Simulation summary

- cell of 16 MgO formula units in the NaCl structure with 8 Be substituting for Mg, lowest-energy config. found, stress = 0, SG I41/a, pseudocubic a ≤ b ≤ c: r2SCAN+rVV10 (remark: not checked against measurements; the rock-salt cell is probably only metastable; the rock-salt cell is far from its ideal form) lattice parameter a 3.963 angstrom, lattice constant b 4.281 angstrom, c-axis lattice constant 4.281 angstrom, V per formula unit 18.15 Å^3
- perovskite-phase SrHfO3 with 1 zinc and 2 tantalum co-substituted for hafnium in every 8 formula units, lowest-energy config. found, stress = 0, SG P-1, pseudocubic a ≤ b ≤ c: DFT-LDA (remark: not checked against measurements) lattice parameter a 3.996 angstrom, lattice constant b 4.009 angstrom, c-axis lattice constant 4.017 angstrom, V per formula unit 64.35 Å^3, average cation–anion–cation bond angle between linked octahedra 157.4 °, maximum absolute deviation of the lattice angles α, β, γ from 90° 0.3 °
- vacancy-compensated Na-doped wurtzite Zn0.67Mg0.33O (Na on 8.33% of cation sites, vacancies on 4.17% of O sites), zero external stress, random alloy modelled by one Zn28Mg16Na4O46 SQS: DFT (PBEsol) (remark: not checked against measurements) lattice parameter a 3.279 angstrom, c-axis lattice parameter 5.200 angstrom
- zinc blende AlN with Be on 8.33% of the cation sites and Ge on 8.33% of the cation sites, stress-free, one quasi-random Al40Be4Ge4N48 cell: r2SCAN meta-GGA (remark: not checked against measurements) lattice parameter a 4.347 angstrom
- cell of 16 CaO formula units in the NaCl structure with 1 Zn substituting for Ca, I4mm, stress-free, axes apc ≤ bpc ≤ cpc: r2SCAN+rVV10 (remark: not checked against measurements; functionals give different space groups) lattice parameter a 4.746 angstrom, lattice constant b 4.746 angstrom, c-axis lattice constant 4.747 angstrom, V per formula unit 26.73 Å^3
- KTaO3 in Pm-3m, ideal cubic perovskite: RPBE lattice parameter a 4.055 angstrom; vs lab value: a = 3.99 Å (cubic perovskite, 298 K)
- layered hexagonal (held flat) AlN with Si on 2.08% of the cation sites and C on 2.08% of the anion sites, stress-free, one quasi-random Al47SiCN47 cell: r2SCAN+rVV10 (remark: not checked against measurements) lattice parameter a 3.287 angstrom, c-axis lattice parameter 4.144 angstrom
- BaTiO3 in the perovskite structure with 1 In and 1 F substituting for Ti and O, respectively, per 8 f.u., stress-free P1 cell, most stable ordering found, pseudocubic frame with a ≤ b ≤ c: DFT-LDA (remark: not checked against measurements) lattice parameter a 3.964 angstrom, lattice constant b 3.983 angstrom, c-axis lattice constant 4.002 angstrom, V per formula unit 63.19 Å^3, average cation–anion–cation bond angle between linked octahedra 173.8 °, maximum absolute deviation of the lattice angles α, β, γ from 90° 0.1 °
- polar orthorhombic HfO2 (space group 29) with cation-site Y at 12.5% and compensating O vacancies on 3.12% of the O sublattice, (001)-oriented film at +2% biaxial strain, single Hf28Y4O62 special quasirandom structure: r2SCAN+rVV10 (remark: not checked against measurements) lattice parameter a 5.349 angstrom, b 5.158 angstrom, c-axis lattice parameter 5.049 angstrom
- (Si, C)-codoped zb-Al0.75Sc0.25N (Si on 2.08% of cation sites, C on 2.08% of anion sites), zero external stress, random alloy modelled by one Al35Sc12SiCN47 SQS: DFT-LDA (remark: not checked against measurements) lattice parameter a 4.457 angstrom
- ZnO (wurtzite), Zr content 2.08% of cation sites, compensating cation vacancies 2.08% of cation sites, zero external stress, random alloy modelled by one Zn46ZrO48 SQS: r2SCAN meta-GGA (remark: not checked against measurements) lattice parameter a 3.255 angstrom, c-axis lattice parameter 5.152 angstrom
- (Ca, Si)-codoped Al0.67Sc0.33N in the rocksalt structure (2.08% and 2.08% of cation sites, respectively), zero external stress, random alloy modelled by one Al30Sc16SiCaN48 SQS: DFT (PBEsol) (remark: not checked against measurements) lattice parameter a 4.226 angstrom